Calculated properties

Formula; Symmetry; System; Theory; Lattice constant a [Å]; Lattice constant b [Å]; Lattice constant c [Å]; Density [g/cm³]; Mean distance to the nearest neighbour [Å]; Shortest distance from Zn to its first shell of neighbours [Å]
BeZnSeTe; Pmm2; +1.5% uniaxial strain along [001]; r²SCAN; 3.959; 3.990; 5.770; 5.119; 2.389; 2.468